HfZr3Sb2 (P-4m2)
functional: r²SCAN
permittivity at 633 nm (ε1): 3.0
permittivity at 633 nm (ε2): 21

LaMgCu2Zn2 (P-3m1)
functional: r²SCAN
permittivity at 633 nm (ε1): -7.3
permittivity at 633 nm (ε2): 12

TiMnNiAl (F-43m)
functional: r²SCAN
permittivity at 633 nm (ε1): -2.8
permittivity at 633 nm (ε2): 26

TiCoPd2 (P4/mmm)
functional: r²SCAN
permittivity at 633 nm (ε1): 8.1
permittivity at 633 nm (ε2): 48

Mg5Bi (Pmmn)
functional: r²SCAN
permittivity at 633 nm (ε1): -23
permittivity at 633 nm (ε2): 21

Mo6SbS8 (R-3)
functional: r²SCAN
permittivity at 633 nm (ε1): 16
permittivity at 633 nm (ε2): 10

Y4ScCu5 (P4/mmm)
functional: r²SCAN
permittivity at 633 nm (ε1): -2.9
permittivity at 633 nm (ε2): 5.9

SrAg2Sb2 (I4/mmm)
functional: r²SCAN+rVV10
permittivity at 633 nm (ε1): 0.93
permittivity at 633 nm (ε2): 10

TiVCAs (P63mc)
functional: r²SCAN
permittivity at 633 nm (ε1): -0.16
permittivity at 633 nm (ε2): 22

TiMoN (P4/nmm)
functional: r²SCAN
permittivity at 633 nm (ε1): 5.6
permittivity at 633 nm (ε2): 29

HfZrNi4 (F-43m)
functional: r²SCAN
permittivity at 633 nm (ε1): -14
permittivity at 633 nm (ε2): 27

Ba2MgPd3Sn4 (P-4m2)
functional: r²SCAN
permittivity at 633 nm (ε1): -7.1
permittivity at 633 nm (ε2): 10

CuZr2Se4 (Fd-3m)
functional: r²SCAN
permittivity at 633 nm (ε1): 8.5
permittivity at 633 nm (ε2): 11

Sr4ZnTi3O12 (Im-3m)
functional: r²SCAN
permittivity at 633 nm (ε1): 1.9
permittivity at 633 nm (ε2): 0.37

CsGa7 (R-3m)
functional: r²SCAN
permittivity at 633 nm (ε1): 7.0
permittivity at 633 nm (ε2): 34

Ta6W5Rh (Immm)
functional: r²SCAN
permittivity at 633 nm (ε1): -4.5
permittivity at 633 nm (ε2): 25

Cu10Al3 (P63/m)
functional: r²SCAN
permittivity at 633 nm (ε1): -16
permittivity at 633 nm (ε2): 6.5

SrCaPtAu (Amm2)
functional: r²SCAN
permittivity at 633 nm (ε1): 4.5
permittivity at 633 nm (ε2): 13

Ba4Au3Ge (Pmm2)
functional: r²SCAN
permittivity at 633 nm (ε1): -1.6
permittivity at 633 nm (ε2): 11

Sc2Ru5GaB2 (P4/mbm)
functional: r²SCAN
permittivity at 633 nm (ε1): -0.23
permittivity at 633 nm (ε2): 12

Sc2Zn2Sn (P4/mbm)
functional: r²SCAN
permittivity at 633 nm (ε1): -0.29
permittivity at 633 nm (ε2): 23

Ti2NbMo3 (Imma)
functional: r²SCAN
permittivity at 633 nm (ε1): -2.1
permittivity at 633 nm (ε2): 18

La4RuPt2 (Pbam)
functional: r²SCAN
permittivity at 633 nm (ε1): 1.6
permittivity at 633 nm (ε2): 17

CuZnSe2 (P3m1)
functional: r²SCAN
permittivity at 633 nm (ε1): 1.0
permittivity at 633 nm (ε2): 0.91

V9Mn2 (C2/m)
functional: r²SCAN
permittivity at 633 nm (ε1): 1.6
permittivity at 633 nm (ε2): 31

Sr2HoReO6 (Fm-3m)
functional: r²SCAN
permittivity at 633 nm (ε1): 3.5
permittivity at 633 nm (ε2): 0.05

BaSrCuGeSi2 (Fmmm)
functional: r²SCAN
permittivity at 633 nm (ε1): 11
permittivity at 633 nm (ε2): 13

La7In3N2 (Cmmm)
functional: r²SCAN
permittivity at 633 nm (ε1): -5.5
permittivity at 633 nm (ε2): 19

4H-Cu (P63/mmc)
functional: r²SCAN
permittivity at 633 nm (ε1): -13
permittivity at 633 nm (ε2): 13

CaScGa2 (Amm2)
functional: r²SCAN
permittivity at 633 nm (ε1): -1.2
permittivity at 633 nm (ε2): 19

SrPd2Si2 (P4/nmm)
functional: r²SCAN
permittivity at 633 nm (ε1): -12
permittivity at 633 nm (ε2): 10

Zr2Rh5In (Pbam)
functional: r²SCAN
permittivity at 633 nm (ε1): 15
permittivity at 633 nm (ε2): 29